Computed values

r²SCAN predicts that Se grain-boundary diffusion in fcc Ag along the Σ5 (210)[001] symmetric tilt boundary (remark: this method missed its lab check; may depend on the cell's width) has an E_m^[001] (Se interstitial/interstitialcy) of 0.74 eV.